DFT results

rev-vdW-DF2 predicts that the band of the umbrella of CH3 bonded to Si (3 modes per cell) at the reacting site before the step O-SiMe3* + AlMe2(OiPr) → O-AlMe(OiPr)* + SiMe4 (earlier: SiMe3(NMe2) binds at O-H and loses NMe2 as HNMe2) on α-cristobalite SiO2(101) with 4.9 single silanols per nm² (1.6 nm² cell) (remark: not checked against measurements) has an integrated IR absorption intensity per cell, polarised along the surface normal of 16 km/mol.